Task: estimate the r²SCAN result for a neutral C vacancy in orthorhombic Mo2BC (space group Cmcm) (C-rich).
Answer: formation enthalpy -0.02 eV